DFT results

Q: What does r²SCAN+rVV10 give for AgHfCl6 (C2/m)?
A: The VB1–VB2 splitting in the spin channel of the VBM is 0.08 eV.

Task: estimate the r2SCAN result for Ra₂LaRuO₆ (Fm-3m).
Answer: VB1–VB2 splitting in the spin channel of the VBM 0.23 eV